[r²SCAN] CrMnAlB2 (Amm2): plasma frequency = 2.61 eV, rms Fermi velocity = 2.49 ×10⁵ m/s, resistivity times mean free path = 19.9 ×10⁻¹⁶ Ω m², lowest plasma frequency = 1.10 eV, highest plasma frequency = 4.09 eV, resistivity times mean free path along best axis = 8.80 ×10⁻¹⁶ Ω m²